Simulation summary

According to PBEsol on r²SCAN geometries, vacancy-mediated vanadium diffusion in trigonal Ni2Al3 [P-3m1] (on the Al sublattice, in a pair with one Al vacancy) (remark: the same calculation in r2SCAN missed its lab check; an upper bound) has an activation energy of diffusion at a fixed vacancy concentration of 0.62 eV.
At the r2SCAN meta-GGA level, an Hf atom occupying an Ti site in amorphous Ti35Al15N50 (avg. over sites) (remark: a learned potential made the glass) shows a Bader charge of Hf of 2.08 e, a Bader volume of Hf of 12.6 Å³, a magnetic moment of Hf of 0 μB and a distance from Hf to its nearest atom of 2.08 Å.
At the TASK on r²SCAN+rVV10 geometries level, HfS2 (P-3m1) with 2.08% of the S sites occupied by N (6.2×10²⁰ cm⁻³) (ordered uncharged dopants in a bulk layered crystal, r2SCAN+rVV10-optimized lattice of the undoped material, spin-orbit effects ignored) (remark: not checked against measurements) shows a Fermi level below the valence band edge (undoped host with as many holes in jellium) of 0.113 eV.
At the PBE0-D3(BJ)//ωB97X-D3(BJ) level, the gas-phase reaction e + WF5(NiPr2) → WF5 + NiPr2⁺ + 2e with rearrangement of the cation (remark: not checked against measurements) shows a thermochemical threshold energy at 0 K of 7.61 eV.
At the HSE06 on r²SCAN geometries level, a Zn atom (bonded to 4 O at 1.99 to 2.11 Å) in amorphous In-Zn-O with In:Zn = 1:5 (quenched structure 5, no defects) (remark: such values missed their lab check; a learned potential made the glass) shows a quadrupole coupling C_Q of ⁶⁷Zn of 34.2 MHz.
According to PBEsol ΔSCF on r²SCAN+rVV10 geometries, a Cl atom (bonded to W, and to Ru of the surface) of intact adsorbed WOCl4 on 0.25 ML O(hcp)/Ru(0001)-(2×2) (coverage 0.99 × 10¹⁴ cm⁻²) (remark: not checked against measurements; at best metastable, as a reacted form is lower) has a core-level Cl 2p3/2 binding-energy shift (relative to Cl bonded to W in gaseous WOCl4, after adding the adsorbate-free surface's work function) of -2.50 eV.
At the RPBE//rev-vdW-DF2 level, *(CH3)3CNH2 → *(CH3)3CNH + *H on Mo(110) predosed with chlorine to 8.0 atoms nm⁻² (slab cell with a surface area of 1.12 nm²) (remark: the layer rearranges into a higher form than its reference, and a lower one may exist; the reactant is unbound in this method, so this means little) shows an activation barrier from the adsorbed reactant of 1.58 eV.
According to r²SCAN with HSE06 band edges, Sr incorporated on the Ti sublattice (Sr_Ti) in rutile TiO2 [P42/mnm] (remark: the host's gap is unsure; the carriers probably lie mostly on the host's atoms) has a transition level above valence band (0/-2) of 0.84 eV and a transition level below conduction band (0/-2) of 2.53 eV.